Computed values

With HISS, we obtain for a missing oxygen atom with 2 added hydrogen atoms near the GaN(0001)/Al2SiO5 interface (0.8 Å into the amorphous Al2SiO5 from interface 1, the Ga face, (0001), of GaN against Al2SiO5) (remark: one site in one model; a metastable level in HSE06; the passivant doesn't stay bonded at the defect; its depth differs with its charge; the same calculation in HSE06 missed its lab check) a (+4/+3) charge transition level above the VBM of GaN of 2.66 eV and a (+3/+2) charge transition level above the VBM of GaN of 0.73 eV.

With TASK, we obtain for Ga at the Si site near the Si3N4-on-GaN polar-face interfaces (1.7 Å into the amorphous Si3N4 from interface 1, the Ga face, (0001), of GaN against Si3N4, at a site bonded to 4 N) (remark: one site in one model; one charge is only metastable; the glass itself may hold the carrier; involves a charge at which the stack's own anions bond to each other; the same calculation in HSE06 missed its lab check) a (+1/0) charge transition level above the VBM of GaN of -0.58 eV.